Relaxed structures from a DFT study of a vacancy of Te next to interstitial H in ZnTe (F-43m)

They can include metastable forms and reference structures, such as a clean host or a free molecule. Learned potentials proposed many of the starting structures, and made any amorphous part.

A periodic cell (HTe127Zn128, charge +1), relaxed in HSE06:
256
Lattice="-12.2924 12.2924 12.2924 12.2924 -12.2924 12.2924 12.2924 12.2924 -12.2924" pbc="T T T"
Te 10.726 10.784 -7.653
Te 7.685 13.835 -7.682
Zn 9.186 9.205 -6.113
Te 7.684 4.61 -4.611
Te 10.758 7.675 -4.609
Te 7.674 10.761 -4.602
Zn 6.144 3.084 -3.072
Zn 12.288 3.059 -3.057
Zn 18.454 3.069 -3.067
Zn 9.216 6.141 -3.066
Zn 15.371 6.156 -3.082
Zn 6.14 9.217 -3.068
Zn 12.293 9.213 -3.067
Zn 9.227 12.291 -3.071
Zn 6.155 15.35 -3.082
Te 4.63 4.659 -1.558
Te 7.68 1.543 -1.538
Te 13.832 1.532 -1.528
Te 19.999 1.531 -1.522
Te 1.577 1.556 -1.512
Te 10.754 4.608 -1.533
Te 16.909 4.613 -1.545
Te 7.693 7.694 -1.538
Te 13.831 7.679 -1.538
Te 4.609 10.757 -1.537
Te 10.764 10.758 -1.538
Te 7.688 13.824 -1.537
Te 4.612 16.882 -1.54
Zn 3.442 21.129 -0.37
Zn 6.171 0.018 0.023
Zn 12.292 0.001 0.01
Zn 18.436 0.008 -0.001
Zn 3.105 3.144 -0.033
Zn 9.216 3.079 0.007
Zn 15.367 3.081 -0.005
Zn 12.292 6.146 0.003
Zn 0.002 6.164 0.002
Zn 6.158 6.171 0.007
Zn 3.072 9.224 0
Zn 9.229 9.224 0.003
Zn 6.156 12.282 -0.001
Zn 3.088 15.322 -0.015
Zn 0.017 18.362 0.017
Zn 6.186 18.385 -0.01
Zn 0.321 0.108 0.321
Te 7.684 -1.537 1.536
Te 19.973 -1.536 1.537
H 1.536 -0.442 1.537
Te 10.754 1.543 1.54
Te 16.903 1.543 1.533
Te 4.584 1.556 1.495
Te 1.536 4.626 1.536
Te 7.671 4.61 1.54
Te 13.829 4.61 1.536
Te 4.614 7.698 1.542
Te 10.755 7.679 1.539
Te 16.903 7.679 1.534
Te 1.536 10.759 1.536
Te 7.691 10.755 1.541
Te 13.829 10.75 1.536
Te 4.619 13.813 1.542
Te 1.536 16.842 1.536
Te 7.699 16.878 1.547
Te -1.512 1.556 1.577
Te 4.64 19.921 1.567
Zn 2.752 0.108 2.752
Zn 12.291 -3.075 3.075
Zn 6.117 -3.01 3.089
Zn 9.221 0.008 3.073
Zn 15.365 0.001 3.063
Zn 21.486 0.018 3.05
Zn -0.033 3.144 3.105
Zn 6.127 3.076 3.076
Zn 12.29 3.081 3.078
Zn 18.441 3.079 3.065
Zn 9.214 6.147 3.078
Zn 15.365 6.146 3.07
Zn 3.07 6.164 3.07
Zn 0 9.224 3.072
Zn 6.154 9.225 3.085
Zn 12.29 9.218 3.074
Zn 3.085 12.277 3.085
Zn 9.227 12.29 3.077
Zn -0.015 15.322 3.088
Zn 6.154 15.344 3.081
Zn 3.056 18.362 3.056
Zn -0.369 21.129 3.442
Te 4.409 -1.46 4.409
Te 7.65 -4.588 4.594
Te 10.749 -1.538 4.605
Te 16.903 -1.535 4.601
Te 7.658 1.531 4.595
Te 13.826 1.532 4.601
Te 1.495 1.556 4.585
Te 4.605 4.622 4.605
Te 10.749 4.613 4.618
Te 16.903 4.608 4.606
Te -1.558 4.659 4.63
Te 1.542 7.698 4.614
Te 7.692 7.692 4.623
Te 13.826 7.679 4.611
Te -1.537 10.757 4.61
Te 4.636 10.763 4.636
Te 10.76 10.754 4.616
Te 1.542 13.813 4.619
Te 7.696 13.821 4.625
Te -1.54 16.882 4.612
Te 4.614 16.889 4.614
Te 1.567 19.921 4.64
Zn 6.034 -0.013 6.034
Zn 18.431 -6.152 6.15
Zn 6.145 -6.138 6.145
Zn 9.199 -3.065 6.139
Zn 15.362 -3.069 6.136
Zn 3.089 -3.011 6.117
Zn 12.288 -0.003 6.138
Zn 18.436 -0.002 6.138
Zn -3.072 3.084 6.144
Zn 3.076 3.076 6.127
Zn 9.203 3.069 6.14
Zn 15.37 3.059 6.13
Zn 6.149 6.154 6.149
Zn -3.068 9.217 6.14
Zn 15.364 9.213 6.14
Zn 12.286 -6.145 6.151
Zn 0.023 0.018 6.171
Zn 0.007 6.171 6.158
Zn 12.287 6.156 6.155
Zn 3.085 9.226 6.154
Zn 9.226 9.228 6.166
Zn -0.001 12.282 6.156
Zn 6.19 12.283 6.19
Zn -3.082 15.35 6.155
Zn 3.081 15.344 6.154
Zn -0.01 18.385 6.186
Te 7.612 -1.521 7.612
Te 7.681 -7.678 7.681
Te 13.825 -7.683 7.694
Te 4.594 -4.588 7.651
Te 10.742 -4.601 7.673
Te 16.903 -4.599 7.672
Te 1.536 -1.536 7.684
Te 13.824 -1.538 7.674
Te -1.538 1.543 7.68
Te 4.595 1.531 7.659
Te 10.74 1.529 7.669
Te 16.902 1.531 7.677
Te -4.612 4.61 7.684
Te 1.54 4.61 7.671
Te 7.684 4.615 7.684
Te 13.818 4.586 7.666
Te -1.538 7.694 7.693
Te 4.623 7.692 7.692
Te 10.771 7.704 7.715
Te 16.9 7.675 7.682
Te -4.602 10.761 7.675
Te 1.541 10.755 7.691
Te -7.682 13.835 7.685
Te -1.537 13.824 7.688
Te 4.625 13.821 7.696
Te 1.547 16.878 7.699
Te 7.753 10.772 7.753
Zn 12.289 -9.216 9.238
Zn 9.216 -6.139 9.216
Zn 15.357 -6.121 9.207
Zn 6.138 -3.065 9.199
Zn 12.28 -3.067 9.211
Zn 3.073 0.008 9.221
Zn 9.175 -0.01 9.175
Zn 15.366 -0.011 9.209
Zn 0.007 3.079 9.216
Zn 6.14 3.069 9.203
Zn 12.284 3.052 9.211
Zn -3.066 6.141 9.216
Zn 3.078 6.147 9.214
Zn 15.375 6.093 9.179
Zn 9.22 6.154 9.221
Zn -6.113 9.205 9.186
Zn 0.003 9.224 9.229
Zn 6.166 9.228 9.227
Zn 12.276 9.282 9.248
Zn -3.071 12.291 9.227
Zn 3.077 12.29 9.227
Zn 9.331 12.279 9.331
Te 7.673 -4.601 10.742
Te 4.605 -1.538 10.749
Te 10.729 -1.529 10.729
Te 7.669 1.529 10.74
Te 13.823 1.52 10.746
Te 4.618 4.614 10.749
Te 13.798 7.629 10.725
Te -7.654 10.784 10.726
Te 10.759 -7.671 10.76
Te 13.823 -4.595 10.751
Te 1.539 1.543 10.754
Te -1.533 4.608 10.754
Te 10.751 4.596 10.751
Te -4.609 7.675 10.758
Te 1.539 7.679 10.755
Te 7.714 7.704 10.771
Te -1.538 10.758 10.764
Te 4.616 10.755 10.761
Te 10.956 10.832 10.956
Zn 9.238 -9.216 12.289
Zn 6.151 -6.145 12.287
Zn 3.075 -3.075 12.291
Zn 9.211 -3.067 12.28
Zn 0.01 0.001 12.292
Zn 6.138 -0.002 12.288
Zn 12.28 -0.015 12.28
Zn -3.057 3.059 12.288
Zn 3.077 3.081 12.29
Zn 9.211 3.052 12.284
Zn 0.002 6.146 12.292
Zn 6.155 6.156 12.287
Zn -3.068 9.213 12.294
Zn 3.074 9.218 12.29
Zn 9.248 9.282 12.276
Te 7.694 -7.683 13.825
Te 10.751 -4.595 13.823
Te 7.674 -1.538 13.824
Te -1.528 1.532 13.832
Te 4.601 1.532 13.826
Te 10.746 1.52 13.823
Te 1.536 4.61 13.829
Te 7.666 4.586 13.818
Te 10.725 7.629 13.798
Te -1.538 7.679 13.831
Te 4.611 7.679 13.827
Te 1.536 10.751 13.829
Zn 9.207 -6.121 15.358
Zn 6.136 -3.069 15.362
Zn 3.063 0.001 15.365
Zn 9.209 -0.011 15.366
Zn -0.005 3.081 15.367
Zn 6.13 3.059 15.37
Zn 3.07 6.146 15.365
Zn 9.179 6.093 15.375
Zn -3.082 6.156 15.371
Zn 6.14 9.213 15.364
Te 7.672 -4.599 16.903
Te 4.601 -1.535 16.903
Te 1.533 1.543 16.903
Te 7.677 1.531 16.902
Te -1.545 4.613 16.909
Te 4.606 4.608 16.903
Te 1.534 7.679 16.903
Te 7.682 7.675 16.9
Zn 6.149 -6.152 18.431
Zn -0.001 0.008 18.436
Zn 6.138 -0.002 18.436
Zn 3.065 3.079 18.441
Zn -3.068 3.069 18.454
Te 1.537 -1.536 19.973
Te -1.522 1.531 19.999
Zn 3.05 0.018 21.486

A periodic cell (HTe127Zn128, charge +1), relaxed in DD-r2SCAN (12.7% exact exchange):
256
Lattice="-12.2225 12.2225 12.2225 12.2225 -12.2225 12.2225 12.2225 12.2225 -12.2225" pbc="T T T"
Te 10.671 10.728 -7.615
Te 7.641 13.759 -7.638
Zn 9.138 9.156 -6.082
Te 7.64 4.586 -4.585
Te 10.697 7.635 -4.583
Te 7.633 10.702 -4.577
Zn 6.109 3.069 -3.053
Zn 15.283 6.123 -3.064
Zn 6.107 9.167 -3.051
Zn 9.174 12.223 -3.054
Zn 6.119 15.265 -3.064
Zn 12.218 3.045 -3.04
Zn 18.35 3.053 -3.049
Zn 9.163 6.109 -3.049
Zn 12.224 9.163 -3.05
Te 1.566 1.546 -1.498
Te 7.636 1.536 -1.528
Te 13.752 1.525 -1.519
Te 19.886 1.524 -1.512
Te 4.603 4.634 -1.547
Te 10.693 4.584 -1.524
Te 16.813 4.589 -1.536
Te 13.752 7.637 -1.529
Te 7.649 7.652 -1.529
Te 4.584 10.698 -1.528
Te 10.703 10.699 -1.529
Te 7.644 13.747 -1.528
Te 4.585 16.789 -1.53
Zn 3.417 21.015 -0.361
Zn 6.135 0.022 0.024
Zn 12.222 0.003 0.01
Zn 18.331 0.01 0
Zn 3.086 3.127 -0.031
Zn 9.163 3.064 0.008
Zn 15.279 3.066 -0.004
Zn 0.002 6.132 0.003
Zn 6.123 6.138 0.008
Zn 12.222 6.113 0.003
Zn 3.055 9.174 0.001
Zn 9.177 9.174 0.003
Zn 6.121 12.214 -0.001
Zn 3.069 15.237 -0.014
Zn 0.015 18.259 0.016
Zn 6.148 18.285 -0.009
Zn 0.323 0.096 0.324
Te 7.64 -1.526 1.528
Te 19.86 -1.526 1.528
H 1.527 -0.459 1.528
Te 4.554 1.546 1.49
Te 10.693 1.536 1.531
Te 16.807 1.536 1.525
Te 1.527 4.602 1.528
Te 7.626 4.585 1.532
Te 13.75 4.586 1.528
Te 10.693 7.637 1.531
Te 4.588 7.656 1.533
Te 1.527 10.701 1.528
Te 7.648 10.696 1.532
Te 13.75 10.692 1.528
Te 4.593 13.736 1.534
Te 1.527 16.748 1.528
Te 7.654 16.785 1.538
Te -1.499 1.546 1.567
Te 4.61 19.813 1.56
Zn 2.732 0.096 2.732
Zn 15.278 0.003 3.046
Zn 21.365 0.022 3.032
Zn 18.336 3.064 3.049
Zn 3.04 18.259 3.041
Zn 12.221 -3.056 3.058
Zn 6.084 -2.993 3.073
Zn 9.169 0.009 3.056
Zn -0.032 3.127 3.087
Zn 6.09 3.059 3.059
Zn 12.22 3.066 3.06
Zn 3.053 6.132 3.053
Zn 9.16 6.114 3.061
Zn 15.278 6.113 3.054
Zn 0 9.174 3.056
Zn 6.119 9.175 3.067
Zn 12.22 9.167 3.057
Zn 3.068 12.209 3.068
Zn 9.175 12.222 3.06
Zn -0.015 15.237 3.07
Zn 6.12 15.259 3.065
Zn -0.362 21.015 3.418
Te 4.383 -1.453 4.384
Te 7.608 -4.561 4.569
Te 13.747 -4.585 4.585
Te 10.688 -1.527 4.579
Te 16.807 -1.524 4.575
Te 1.489 1.546 4.555
Te 7.614 1.524 4.569
Te 13.747 1.525 4.576
Te -1.548 4.634 4.604
Te 4.579 4.598 4.58
Te 10.687 4.589 4.592
Te 16.807 4.585 4.58
Te 7.648 7.65 4.597
Te 13.747 7.637 4.585
Te 1.533 7.656 4.589
Te -1.529 10.698 4.585
Te 4.61 10.704 4.611
Te 10.699 10.695 4.59
Te 1.533 13.736 4.594
Te 7.652 13.744 4.599
Te -1.531 16.789 4.586
Te 4.589 16.793 4.59
Te 1.559 19.813 4.611
Zn 5.998 -0.012 5.999
Zn 6.11 -6.102 6.111
Zn 12.217 -6.109 6.118
Zn 18.327 -6.114 6.115
Zn 3.072 -2.994 6.085
Zn 9.147 -3.046 6.104
Zn 15.275 -3.049 6.101
Zn 0.023 0.022 6.136
Zn 12.219 0 6.103
Zn 18.332 0.001 6.104
Zn 15.282 3.045 6.096
Zn -3.055 3.069 6.11
Zn 3.058 3.059 6.091
Zn 9.15 3.053 6.105
Zn 0.007 6.138 6.123
Zn 6.113 6.121 6.114
Zn 12.216 6.123 6.12
Zn -3.052 9.167 6.108
Zn 3.067 9.175 6.12
Zn 9.174 9.177 6.131
Zn 15.276 9.163 6.106
Zn -0.002 12.214 6.122
Zn -3.065 15.265 6.12
Zn 3.064 15.258 6.12
Zn -0.01 18.285 6.149
Zn 6.156 12.214 6.157
Te 7.638 -7.633 7.639
Te 4.568 -4.561 7.609
Te 10.681 -4.573 7.631
Te 16.807 -4.571 7.629
Te 1.527 -1.526 7.641
Te 7.568 -1.511 7.569
Te 13.746 -1.527 7.63
Te -1.529 1.537 7.637
Te 4.568 1.524 7.615
Te 10.679 1.521 7.626
Te 16.806 1.525 7.634
Te -4.586 4.586 7.641
Te 1.531 4.585 7.627
Te 7.639 4.59 7.64
Te 13.74 4.563 7.624
Te 4.597 7.65 7.648
Te 16.802 7.635 7.64
Te -4.578 10.702 7.634
Te 1.531 10.696 7.648
Te -1.529 13.747 7.645
Te -7.639 13.759 7.642
Te 13.746 -7.638 7.652
Te -1.53 7.652 7.65
Te 10.709 7.662 7.67
Te 7.71 10.712 7.71
Te 4.598 13.744 7.653
Te 1.537 16.785 7.655
Zn 6.104 -3.046 9.148
Zn 9.121 -0.008 9.122
Zn 15.287 6.062 9.13
Zn -6.083 9.156 9.139
Zn 12.219 -9.164 9.188
Zn 9.164 -6.102 9.165
Zn 15.27 -6.085 9.156
Zn 12.21 -3.047 9.159
Zn 3.055 0.01 9.169
Zn 15.279 -0.009 9.157
Zn 12.214 3.036 9.158
Zn 0.007 3.064 9.164
Zn 6.104 3.053 9.151
Zn -3.05 6.109 9.164
Zn 3.06 6.114 9.161
Zn 9.167 6.12 9.168
Zn 0.002 9.173 9.177
Zn 6.13 9.177 9.174
Zn 12.205 9.229 9.194
Zn -3.055 12.223 9.175
Zn 3.059 12.222 9.175
Zn 9.279 12.211 9.28
Te 10.698 -7.625 10.699
Te 7.63 -4.573 10.682
Te 13.745 -4.566 10.69
Te 4.578 -1.527 10.688
Te 10.667 -1.519 10.668
Te 1.53 1.536 10.693
Te 7.625 1.522 10.679
Te 13.744 1.513 10.685
Te -1.525 4.585 10.694
Te 4.591 4.589 10.688
Te 10.689 4.571 10.689
Te -4.584 7.635 10.698
Te 1.53 7.637 10.694
Te 13.718 7.59 10.667
Te 7.67 7.662 10.71
Te -7.616 10.728 10.672
Te -1.53 10.699 10.704
Te 4.59 10.695 10.7
Te 10.894 10.769 10.895
Zn 9.187 -9.164 12.221
Zn 6.117 -6.109 12.218
Zn 3.057 -3.056 12.222
Zn 9.158 -3.047 12.212
Zn 0.009 0.003 12.223
Zn 6.103 0 12.219
Zn 12.209 -0.013 12.21
Zn -3.041 3.045 12.218
Zn 9.158 3.036 12.214
Zn 3.06 3.066 12.221
Zn 0.002 6.113 12.223
Zn 6.119 6.123 12.217
Zn -3.051 9.163 12.225
Zn 3.056 9.167 12.221
Zn 9.193 9.229 12.206
Te 7.651 -7.638 13.747
Te 4.584 -4.585 13.748
Te 10.689 -4.566 13.745
Te 7.629 -1.527 13.747
Te 4.575 1.525 13.748
Te 10.684 1.514 13.745
Te 7.623 4.563 13.74
Te 4.585 7.637 13.748
Te 10.667 7.59 13.719
Te -1.52 1.526 13.753
Te 1.527 4.586 13.751
Te -1.53 7.637 13.753
Te 1.527 10.691 13.751
Zn 9.155 -6.084 15.271
Zn 6.1 -3.049 15.276
Zn 3.045 0.003 15.278
Zn 9.156 -0.009 15.279
Zn 6.095 3.045 15.283
Zn -0.005 3.066 15.28
Zn -3.065 6.123 15.284
Zn 3.053 6.113 15.279
Zn 9.129 6.062 15.288
Zn 6.105 9.163 15.277
Te 7.628 -4.571 16.808
Te 4.574 -1.524 16.808
Te 1.524 1.536 16.808
Te 7.633 1.525 16.807
Te -1.537 4.589 16.814
Te 4.58 4.585 16.808
Te 7.639 7.635 16.803
Zn 6.114 -6.114 18.328
Zn -0.001 0.01 18.332
Zn 6.103 0.001 18.333
Zn 3.048 3.064 18.337
Zn -3.05 3.053 18.351
Te 1.527 -1.525 19.861
Te -1.513 1.524 19.887
Zn 3.031 0.022 21.366

A periodic cell (HTe127Zn128, charge +1), relaxed in r2SCAN:
256
Lattice="-12.2279 12.2279 12.2279 12.2279 -12.2279 12.2279 12.2279 12.2279 -12.2279" pbc="T T T"
Te 10.675 10.734 -7.619
Te 7.644 13.765 -7.641
Zn 9.144 9.16 -6.087
Te 7.644 4.588 -4.587
Te 10.702 7.638 -4.585
Te 7.637 10.706 -4.58
Zn 6.111 3.07 -3.055
Zn 18.358 3.054 -3.05
Zn 9.167 6.111 -3.051
Zn 15.29 6.125 -3.065
Zn 6.11 9.171 -3.053
Zn 12.229 9.167 -3.051
Zn 9.178 12.228 -3.056
Zn 6.122 15.272 -3.065
Zn 12.223 3.046 -3.042
Te 1.566 1.547 -1.499
Te 7.639 1.537 -1.529
Te 13.758 1.526 -1.52
Te 19.894 1.525 -1.513
Te 4.605 4.636 -1.548
Te 10.697 4.587 -1.525
Te 16.82 4.591 -1.536
Te 13.758 7.641 -1.529
Te 7.653 7.655 -1.529
Te 4.586 10.702 -1.529
Te 10.708 10.704 -1.53
Te 7.648 13.753 -1.529
Te 4.587 16.796 -1.531
Zn 3.417 21.026 -0.36
Zn 6.138 0.022 0.024
Zn 12.227 0.003 0.01
Zn 18.339 0.009 0
Zn 3.087 3.127 -0.031
Zn 9.167 3.065 0.008
Zn 15.286 3.067 -0.004
Zn 0.002 6.134 0.003
Zn 6.125 6.141 0.007
Zn 12.227 6.115 0.003
Zn 3.056 9.178 0
Zn 9.181 9.178 0.003
Zn 6.124 12.219 -0.001
Zn 3.071 15.243 -0.014
Zn 0.015 18.267 0.016
Zn 6.149 18.295 -0.009
Zn 0.326 0.095 0.327
Te 7.644 -1.527 1.529
Te 19.868 -1.527 1.529
H 1.528 -0.454 1.529
Te 4.556 1.547 1.491
Te 10.697 1.537 1.532
Te 16.814 1.537 1.526
Te 1.528 4.604 1.529
Te 7.629 4.586 1.532
Te 13.756 4.588 1.529
Te 10.697 7.64 1.531
Te 4.59 7.66 1.534
Te 1.528 10.705 1.529
Te 7.651 10.7 1.533
Te 13.756 10.696 1.529
Te 4.595 13.742 1.534
Te 1.528 16.755 1.529
Te 7.657 16.793 1.538
Te -1.5 1.547 1.567
Te 4.613 19.822 1.562
Zn 2.73 0.095 2.731
Zn 15.284 0.003 3.048
Zn 21.374 0.022 3.033
Zn 18.344 3.065 3.05
Zn 3.041 18.267 3.042
Zn 12.227 -3.057 3.059
Zn 6.086 -2.994 3.075
Zn 9.173 0.01 3.058
Zn -0.032 3.127 3.088
Zn 6.093 3.06 3.06
Zn 12.225 3.067 3.062
Zn 3.054 6.134 3.054
Zn 9.164 6.116 3.063
Zn 15.285 6.115 3.055
Zn 0 9.178 3.057
Zn 6.122 9.179 3.069
Zn 12.225 9.171 3.058
Zn 3.069 12.215 3.07
Zn 9.178 12.227 3.061
Zn -0.015 15.243 3.072
Zn 6.122 15.266 3.065
Zn -0.361 21.026 3.417
Te 4.384 -1.453 4.385
Te 7.611 -4.563 4.571
Te 13.753 -4.588 4.587
Te 10.693 -1.528 4.581
Te 16.815 -1.524 4.577
Te 1.49 1.547 4.557
Te 7.618 1.525 4.571
Te 13.753 1.526 4.578
Te -1.549 4.636 4.605
Te 4.581 4.6 4.582
Te 10.692 4.591 4.594
Te 16.814 4.587 4.582
Te 13.753 7.641 4.587
Te 1.533 7.66 4.59
Te 7.651 7.653 4.599
Te -1.53 10.702 4.587
Te 4.613 10.708 4.614
Te 10.704 10.7 4.592
Te 1.533 13.742 4.596
Te 7.656 13.75 4.601
Te -1.531 16.796 4.588
Te 4.591 16.801 4.592
Te 1.561 19.822 4.614
Zn 6 -0.012 6.001
Zn 6.113 -6.105 6.114
Zn 12.222 -6.112 6.121
Zn 18.336 -6.117 6.117
Zn 15.282 -3.05 6.104
Zn 3.074 -2.994 6.087
Zn 9.151 -3.047 6.107
Zn 0.024 0.022 6.139
Zn 12.224 0 6.106
Zn 18.341 0 6.106
Zn 15.289 3.046 6.099
Zn -3.055 3.07 6.112
Zn 3.06 3.06 6.094
Zn 9.154 3.054 6.108
Zn 0.007 6.141 6.126
Zn 6.116 6.123 6.117
Zn 12.222 6.125 6.123
Zn -3.054 9.171 6.111
Zn 3.068 9.179 6.122
Zn 9.178 9.181 6.133
Zn 15.283 9.167 6.109
Zn -0.002 12.219 6.125
Zn -3.066 15.272 6.123
Zn 3.064 15.266 6.123
Zn -0.01 18.295 6.15
Zn 6.159 12.22 6.16
Te 7.641 -7.636 7.642
Te 4.571 -4.563 7.612
Te 10.685 -4.575 7.634
Te 16.814 -4.573 7.632
Te 1.528 -1.526 7.645
Te 7.571 -1.511 7.572
Te 13.752 -1.528 7.634
Te -1.53 1.537 7.64
Te 4.57 1.525 7.619
Te 10.684 1.522 7.629
Te 16.814 1.525 7.637
Te -4.588 4.588 7.644
Te 1.531 4.587 7.63
Te 7.643 4.592 7.644
Te 13.746 4.565 7.628
Te 16.81 7.638 7.643
Te -4.581 10.706 7.638
Te -7.642 13.765 7.645
Te -1.53 13.753 7.649
Te 13.753 -7.641 7.656
Te -1.53 7.655 7.653
Te 4.598 7.653 7.652
Te 10.713 7.665 7.673
Te 1.532 10.7 7.652
Te 7.713 10.717 7.714
Te 4.6 13.75 7.657
Te 1.538 16.793 7.658
Zn 9.125 -0.008 9.126
Zn 15.294 6.067 9.136
Zn -6.088 9.16 9.145
Zn 12.224 -9.168 9.192
Zn 9.168 -6.105 9.169
Zn 15.277 -6.087 9.16
Zn 6.106 -3.047 9.152
Zn 12.216 -3.049 9.163
Zn 3.057 0.01 9.174
Zn 15.286 -0.009 9.161
Zn 12.219 3.038 9.163
Zn 0.007 3.065 9.168
Zn 6.107 3.055 9.155
Zn -3.052 6.111 9.168
Zn 3.062 6.116 9.165
Zn 9.171 6.123 9.172
Zn 0.002 9.178 9.181
Zn 6.133 9.181 9.178
Zn 12.21 9.234 9.199
Zn -3.057 12.228 9.179
Zn 3.06 12.228 9.179
Zn 9.284 12.216 9.285
Te 10.703 -7.628 10.704
Te 7.633 -4.575 10.686
Te 13.751 -4.568 10.695
Te 4.58 -1.528 10.694
Te 10.671 -1.519 10.672
Te 1.531 1.537 10.698
Te 7.628 1.522 10.685
Te 13.75 1.514 10.69
Te -1.526 4.587 10.698
Te 4.593 4.591 10.693
Te 10.693 4.573 10.694
Te -4.586 7.638 10.703
Te 1.53 7.64 10.698
Te 13.723 7.594 10.672
Te 7.673 7.665 10.714
Te -7.62 10.734 10.676
Te -1.531 10.704 10.709
Te 4.591 10.7 10.705
Te 10.9 10.775 10.901
Zn 9.191 -9.168 12.225
Zn 6.12 -6.112 12.223
Zn 3.059 -3.057 12.228
Zn 9.162 -3.049 12.217
Zn 0.009 0.003 12.228
Zn 6.105 0 12.225
Zn 12.215 -0.013 12.216
Zn -3.043 3.046 12.224
Zn 9.162 3.038 12.22
Zn 3.061 3.067 12.226
Zn 0.002 6.116 12.228
Zn 6.122 6.126 12.223
Zn -3.052 9.167 12.23
Zn 3.057 9.171 12.226
Zn 9.198 9.234 12.211
Te 7.627 4.565 13.747
Te 10.671 7.594 13.723
Te 7.655 -7.641 13.753
Te 4.587 -4.587 13.754
Te 10.694 -4.568 13.751
Te 7.633 -1.528 13.753
Te -1.521 1.526 13.759
Te 4.577 1.526 13.754
Te 10.689 1.514 13.751
Te 1.528 4.588 13.757
Te -1.53 7.641 13.759
Te 4.586 7.641 13.754
Te 1.528 10.696 13.757
Zn 9.159 -6.087 15.278
Zn 6.103 -3.05 15.283
Zn 3.047 0.003 15.285
Zn 9.16 -0.009 15.286
Zn 6.099 3.046 15.29
Zn -0.005 3.067 15.287
Zn -3.066 6.125 15.291
Zn 3.054 6.116 15.285
Zn 9.135 6.067 15.295
Zn 6.108 9.167 15.283
Te 7.631 -4.573 16.815
Te 4.576 -1.524 16.815
Te 1.525 1.537 16.815
Te 7.636 1.525 16.815
Te -1.537 4.591 16.821
Te 4.582 4.587 16.815
Te 7.642 7.638 16.811
Zn 6.116 -6.117 18.336
Zn -0.001 0.01 18.34
Zn 6.106 0 18.341
Zn 3.049 3.065 18.345
Zn -3.051 3.054 18.358
Te 1.528 -1.527 19.869
Te -1.514 1.525 19.895
Zn 3.032 0.022 21.375
